Computed values

MgZn2CdO4 [Pm]
functional: PBEsol
volume: 13 Å³/atom

AsB$_2$Co$_4$PW$_4$ [Pm]
functional: PBEsol
volume: 11 Å³/atom